DFT results

PET-OMAD-S (machine-learned potential) run on Ga8As3Sb5 (P3m1, trigonal) finished: E_f = -0.2 eV atom⁻¹
PBEsol+DMFT run on NiBr3 (R-3c, rhombohedral) finished: largest long-lived d-shell local moment in the paramagnetic state = 0.294 μB, maximum equal-time d-shell moment = 1.145 μB, mass enhancement m*/m = 1.342
PET-OMat-S (machine-learned potential) run on SnGe2SeTe2 (Immm, orthorhombic) finished: E_f = -0.2 eV atom⁻¹
DFT-PBEsol run on Fe5Al2Si (Fmmm, orthorhombic) finished: net magnetization = 0.0 μ_B/atom
RPA@r²SCAN run on Zr2MoSb (P4/mmm, tetragonal) finished: E_f = -0.4 eV atom⁻¹
DFT (LDA) run on Cs2CdTiO4 (I-4, tetragonal) (remark: doubtful) finished: hole effective mass (harmonic mean over directions) = 2.296 m₀
DFT (r2SCAN) run on TiTa2Fe3 (P4/mmm) (remark: doubtful) finished: density of electronic states g(E) within roughly 0.2 eV on either side of the Fermi level = 0.598 states/eV per atom, spin polarization near the Fermi level = 50.03 %, maximum spin magnetic moment on a single atom = 1.530 μB, mL (most magnetic element) = 0.024 μB
r²SCAN+D3(BJ) run on C27H20OS2 (P-1, triclinic) (remark: doubtful) finished: hole effective mass (harmonic mean over directions) = 4.901 m₀